First-principles data

r2SCAN-D4//ωB97X-D3(BJ) gives gaseous BHF2 (name: difluoroborane) (remark: not checked against measurements; DFT may falsely share the charge between the ion's pieces) an adiabatic ionization energy (the cation is much stretched) of 12.63 eV.

binary-encounter-Bethe (BEB) theory on Hartree-Fock orbitals with an ωB97M-V threshold predicts that gaseous TaCl2(NMe2) (name: dichloro(dimethylamido)tantalum) (remark: not checked against measurements; Hartree-Fock's electronic state may differ from DFT's; a ground state's spin is unsure; spin-contaminated) has a total electron ionization cross section at 50 eV of 17.9 Å², a total electron ionization cross section at 70 eV of 18.7 Å², a total electron ionization cross section at 100 eV of 18.0 Å², a total electron ionization cross section at 200 eV of 14.1 Å², a total electron ionization cross section at 500 eV of 8.22 Å² and a total electron ionization cross section at 1000 eV of 4.96 Å².

CCSD(T)//ωB97X-D3(BJ) predicts that the gas-phase dissociative electron attachment e⁻ + SiH3F → SiH3⁻ + F (remark: not checked against measurements) has a thermodynamic threshold (T = 0 K) of 5.07 eV.

r2SCAN-D4//ωB97X-D3(BJ) predicts that gaseous AlH2(nPr) (name: dihydrido(propyl)aluminium) (remark: this method's mean absolute error is over its lab check's limit) has a vertical ionization potential of 9.39 eV.